Simulation summary

[r2SCAN meta-GGA] amorphous InGaZnO4 (cooled at 270 K/ps), O atom (neighbours Ga at 1.87 Å (which has 4 O), In at 2.08 Å (5 O), In at 2.17 Å (4 O), Zn at 2.37 Å (6 O); 3.44 Å from the defect) at an O vacancy (charge +1; the missing O was bonded to 2 In, 1 Ga and 1 Zn; nearest metals In at 1.9 Å, Zn at 2.3 Å, In at 2.8 Å, Ga at 3.3 Å and Ga at 3.4 Å) (remark: not checked against measurements; a learned potential made the glass; it may ionize in a larger cell; this form is never the stable one in HSE06): isotropic hyperfine interaction constant of the ¹⁷O nucleus = -81.0 MHz, smallest-magnitude ¹⁷O A-tensor principal component = -70.0 MHz, ¹⁷O hyperfine coupling Ayy (intermediate-magnitude principal value) = -70.0 MHz, ¹⁷O hyperfine principal value (largest in magnitude) = -102 MHz